Simulation summary

compound & symmetry & functional & density [g cm⁻³] & energy above the convex hull of competing phases [meV per atom] & cohesion energy [eV atom⁻¹] & experiment \\
\hline
tin(IV) selenide & P4$_2$/nmc & r²SCAN+rVV10 & 5.22 & 68 & 3.33 & SnSe2 (P-3m1): cohesive energy = 3.03 eV per atom (heats of formation); SnSe2 (trigonal, P-3m1): density = 6.01 g/cm³ \\
zincite (zinc(II) oxide) & - & r²SCAN+rVV10 & 5.77 & -954 & 3.93 & density = 5.68 g/cm³ (zincite, from specific gravity), cohesive energy = 724 kJ/mol (hexagonal, atomization energy at 0 K) \\